Calculated properties

InAlPSb [P-4m2], Si substituting for P (next to 4 Al), 1 in 8
functional: DFT (LDA)
calculated HOMO-LUMO gap: 0.000 eV

Sr3CaSi8 [R32]
functional: DFT (LDA)
calculated HOMO-LUMO gap: 0.000 eV

Sc3AlN4 [Cmmm]
functional: DFT (PBEsol)
calculated HOMO-LUMO gap: 0.173 eV

Ga3AlO6 [Cm], Pb substituting for Ga (site 2 of 3), 1 in 9
functional: hybrid DFT (HSE06)
calculated HOMO-LUMO gap: 0.668 eV
largest atomic spin magnetic moment: 0.210 μB

In3GaAlSb5 [R3m]
functional: DFT (PBEsol)
calculated HOMO-LUMO gap: 0.000 eV

SnPtS2Se2 [P3m1], neutral tin-on-selenium antisite (next to 3 Pt), 24-atom host supercell
functional: PBE+D3(BJ)
calculated HOMO-LUMO gap: 0.000 eV

Pb6SSe5 [P2/m], substitutional indium impurity at the lead site (site 2 of 4), 16.7% In substitution
functional: DFT (r2SCAN)
calculated HOMO-LUMO gap: 0.000 eV

defect chalcopyrite Hg2SnSe4 [I-4]
functional: DFT (LDA)
calculated HOMO-LUMO gap: 0.106 eV

rhombohedral Sb2Te3 [R-3m], neutral interstitial tellurium, 35-atom host supercell
functional: PBE+D3(BJ)
calculated HOMO-LUMO gap: 0.000 eV

YTaO4 [P2_1], substitutional nitrogen impurity at the oxygen site (next to 3 O, 2 Ta and 2 Y), 1 in every 16 substituted
functional: mBJ
calculated HOMO-LUMO gap: 2.996 eV

SnGe7 [P3m1]
functional: HSEsol
remark: doubtful: the step to a band edge, which was taken from another method's bands, may not hold here
calculated HOMO-LUMO gap: 0.000 eV

GeSi9 [Cm], neutral vacant silicon site (site 9 of 9), 30-atom host supercell
functional: DFT (PBEsol)
calculated HOMO-LUMO gap: 0.000 eV

Mo2SeTe3 [P3m1], substitutional chlorine impurity at the selenium site (site 2 of 2), 25% Cl substitution
functional: DFT (LDA)
calculated HOMO-LUMO gap: 0.000 eV

HfSiC2 [P3m1], substitutional arsenic impurity at the carbon site (next to 1 Si), 1 in every 16 substituted
functional: PBE0
calculated HOMO-LUMO gap: 1.069 eV
total magnetic moment per cell: 1 μB
largest atomic spin magnetic moment: 0.142 μB

alpha-Mg3Bi2 [P-3m1]
functional: DFT (PBEsol)
calculated HOMO-LUMO gap: 0.000 eV

Sn2ZrPtS4Se4, neutral Sn-on-Se antisite (next to 2 Sn and 1 Zr) in a sheet, 36-atom cell
functional: hybrid DFT (HSE06)
remark: doubtful: the step to a band edge, which was taken from another method's bands, may not hold here
calculated HOMO-LUMO gap: 0.288 eV